Simulation summary

SrSbF5 [Pbcm] was studied in r²SCAN+rVV10, where its density equals 4.79 g/cm³, its energy above competing phases equals -38 meV/atom and its cohesive energy equals 4.62 eV/atom.

Within r2SCAN, the (121) face of Mg3Ta2O8 [#88] is found to have an ionization energy of 6.67 eV.

Within r2SCAN, FeRh4Ga3 [#123] is found to have a magnetic moment of 0.00 μB per atom.

Within r2SCAN, Al8SiO14 [#8] (temperature: 300) is found to have a lattice thermal conductivity along c at 300 K by the Boltzmann equation in r2SCAN of 10.24 W/(m K).

Zr3Si2 [#127] was studied in r2SCAN, where its volume equals 18.7 Å³ per atom.

perovskite MnTiO3 was studied in r²SCAN+U, where its density equals 4.84 g/cm³ and its energy above competing phases equals 51 meV/atom. Measurements on MnTiO3 (pyrophanite, R-3) find a density of 4.54 g/cm³ (specific gravity of mineral).

Within r2SCAN, Fe6CoAl [#166] is found to have a volume of 11.8 Å³ per atom.

Sr4Zn3Si5 [#194] (spin-orbit: if heavy) was studied in phonons alone in r²SCAN, at 300 K, where its phonon-limited resistivity at 300 K equals 89.99 μΩ cm and its mean free path of electrons at 300 K in r2SCAN, with any correction for spin-orbit coupling equals 5.8 nm.

Within Boltzmann equation in r²SCAN, with Sr's mass set to 40.1, CaFe2O4-type SrY2O4 (temperature: 300, mass of: Sr, mass: 40.1) is found to have a share of the lattice thermal conductivity that is tunnelling between modes at 300 K by the Boltzmann equation in r2SCAN, with one element's mass changed of 10.70 %, a share of the heat-carrying phonons' scattering that is by four-phonon collisions at 300 K by the Boltzmann equation in r2SCAN, with one element's mass changed of 10.5 %, a free path beyond which half of the heat is carried at 300 K by the Boltzmann equation in r2SCAN, with one element's mass changed of 20.4 nm, a lattice thermal conductivity along a at 300 K by the Boltzmann equation in r2SCAN, with one element's mass changed of 3.22 W/(m K), a lattice thermal conductivity along b at 300 K by the Boltzmann equation in r2SCAN, with one element's mass changed of 8.12 W/(m K) and a lattice thermal conductivity along c at 300 K by the Boltzmann equation in r2SCAN, with one element's mass changed of 3.08 W/(m K).

Within r2SCAN, LaTaO4 [Cmc21] is found to have a shear modulus of 72 GPa and a Young's modulus of 184 GPa.

Within r2SCAN, MgHgSe2 [Pmn21] is found to have an electronic permittivity of 6.72.

Within rev-vdW-DF2, C2F6 [#12] is found to have a volume of 12.7 Å³ per atom.

The (10-14) face of takedaite (Ca3(BO3)2) was studied in r2SCAN, where its surface energy equals 0.83 J/m².

SbAsSe3 [#14] was studied in r²SCAN+rVV10, where its volume equals 27.6 Å³ per atom.

Within r2SCAN, the (10-10) surface of Fe6Co [R-3m] is found to have a surface energy of 2.70 J/m².

Within r2SCAN, the (11-21) face of C40 TaGe2 is found to have a surface energy of 1.47 J/m².